Simulation summary

splitting of the silicon model compound Si(SiH₃)(OH)₂-SiH₃ at the Si-Si bond by the HF₂⁻ anion in water, 1 M etchant, 2 more waters treated explicitly, associative channel
functional: DLPNO-CCSD(T)/CBS//B3LYP-D4 plus ωB97M-V/SMD solvation
remark: this method missed its lab check; in ωB97M-V/SMD it lies below a neighboring minimum, so is no barrier from that side
free energy at 25 °C of the third activated complex (3 hydrogen transfers) with the separated reactants taken as zero: 37.3 kJ/mol

Si-Si scission by HF(aq) (Si model cluster: SiF₃-SiH(SiH₃)₂), 1 M etchant, 3 more waters treated explicitly, associative channel
functional: ωB97M-V/C-PCM//B3LYP-D4
remark: this method missed its lab check; no saddle was found, so a constrained structure stands in for it
ΔG‡(TS3) relative to separated reactants (Si–O formation + 2 H transfers, 25 °C): 95.1 kJ/mol

the aqueous cleavage of the Si-N bond of Si(OH)3-NHSiH3 (a cluster model of silicon nitride) by F⁻, 2 further explicit waters, etchant at 1 mol/L, associative path
functional: r2SCAN-D4/SMD//B3LYP-D4
remark: this method missed its lab check; in ωB97M-V/SMD it lies below a neighboring minimum, so is no barrier from that side
G(TS3, H transfer) − G(isolated reactants) at 25 °C: 35.4 kJ/mol
ΔG(isolated reactants → Si–N cleavage TS4) at 25 °C: 27.9 kJ/mol

aqueous cleavage of the Si-O bond of Si(OH)₃-OSi(CH₃)₃ (a cluster model of a silylated oxide or low-k film) by water (helped by H₃PO₄), 1 M etchant, 3 more waters treated explicitly, associative channel
functional: LC-ωPBE-D3(BJ)/SMD//B3LYP-D4
remark: this method missed its lab check; in ωB97M-V/SMD it lies below a neighboring minimum, so is no barrier from that side
Gibbs free energy of TS3 (Si-O bond cleavage) relative to the separated reactants at 25 °C: 83.6 kJ/mol

the aqueous cleavage of the Si-N bond of Si(NH2)2(OH)-NHSiH3 (a cluster model of silicon nitride) by HF2⁻, no further explicit waters, etchant at 1 mol/L, associative path
functional: PBE0-D3(BJ)/SMD//B3LYP-D4
remark: this method missed its lab check; in ωB97M-V/SMD it lies below a neighboring minimum, so is no barrier from that side; with so few waters the separated reactants lie too high, so the etchant seems too reactive
Gibbs free energy of TS3 (Si-N bond cleavage) relative to the separated reactants at 25 °C: 22.2 kJ/mol

hydrolysis of the Si-Si bond in Si(SiH₃)F₂-SiH₃ (a cluster model of silicon) in aqueous solution, microsolvated by 6 additional waters, in pure water, associative channel
functional: PBE0-D3(BJ)/SMD//B3LYP-D4
remark: this method missed its lab check; in ωB97M-V/SMD it lies below a neighboring minimum, so is no barrier from that side
free energy at 25 °C of the third activated complex (2 hydrogen transfers) with the separated reactants taken as zero: 56.5 kJ/mol

SiF₃-SiF₃/OH⁻ etch reaction (silicon cluster model, Si-Si bond breaking, aqueous), 1 M etchant, 3 more waters treated explicitly, associative channel
functional: ωB97M-V/SMD//B3LYP-D4
remark: this method missed its lab check; the vibrations don't confirm a saddle
TS3 free energy referenced to the free reactants (Si-O bond making, 25 °C): -89.4 kJ/mol

the aqueous cleavage of the Ge-N bond of GeF3-NHGe(OH)3 (a cluster model of the oxidised surface of a nitride of Ge) by H3PO4, 3 further explicit waters, etchant at 1 mol/L, associative path
functional: ωB97M-V/C-PCM//B3LYP-D4
remark: this method missed its lab check; in ωB97M-V/SMD it lies below a neighboring minimum, so is no barrier from that side
TS3 free energy referenced to the free reactants (Ge-O bond making, 25 °C): -10.4 kJ/mol

the aqueous cleavage of the Si-N bond of SiF3-N(SiH3)2 (a cluster model of silicon nitride) by acid hydrolysis with H3O⁺, 2 further explicit waters, etchant at 1 mol/L, associative path
functional: ωB97M-V/SMD//B3LYP-D4
remark: this method missed its lab check; in ωB97M-V/SMD it lies below a neighboring minimum, so is no barrier from that side
G(TS3, H transfer) − G(isolated reactants) at 25 °C: 34.5 kJ/mol

aqueous-phase scission of the gallium–arsenic bond in Ga(OH)₂(H₂O)-AsH₂ (a molecular model for GaAs) by HF, 6 additional explicit H₂O, etchant at 1 mol L⁻¹, path starting with binding of the new group at the metal center
functional: ωB97M-V/C-PCM//B3LYP-D4
remark: this method missed its lab check; in ωB97M-V/SMD it lies below a neighboring minimum, so is no barrier from that side; includes the metal's uptake of water; the metal may hold too few waters
Gibbs free energy of TS3 (Ga-As bond cleavage) relative to the separated reactants at 25 °C: -3.4 kJ/mol

the aqueous cleavage of the Si-O bond of SiF3-OTi(OH)3 (a cluster model of a silicate of Ti) by OH⁻, 3 further explicit waters, etchant at 1 mol/L, associative path
functional: PBE0-D3(BJ)/SMD//B3LYP-D4
remark: this method missed its lab check; in ωB97M-V/SMD it lies below a neighboring minimum, so is no barrier from that side; includes the metal's uptake of water; the metal may hold too few waters; forms with a further bridge, which can be much lower, were left out
G(TS3, H transfer) − G(isolated reactants) at 25 °C: -25.9 kJ/mol

the aqueous cleavage of the Ti-O bond of Ti(OSiH3)2(OH)-OSiH3 (a cluster model of a silicate of Ti) by F⁻, 3 further explicit waters, etchant at 1 mol/L, a path on which the metal first binds the new group
functional: r2SCAN-D4/SMD//B3LYP-D4
remark: this method missed its lab check; the vibrations don't confirm a saddle; includes the metal's uptake of water; the metal may hold too few waters; forms with a further bridge, which can be much lower, were left out
Gibbs free energy of TS3 (Ti-O bond cleavage) relative to the separated reactants at 25 °C: 16.0 kJ/mol